{"compound": "a bilayer of H-WSeTe (Te-W-Se from the bottom) on H-WSeTe (Se-W-Te from the bottom) in AbA AcA stacking", "system": "sites lettered from the bottom, anions in capitals", "method": "optB86b-vdW", "remark": "not checked against measurements; sensitive to the choice of valence shells", "total energy relative to the AbA BaB configuration [meV per unit cell]": 91.08, "van der Waals gap (distance between facing atomic planes) [Å]": 4.142}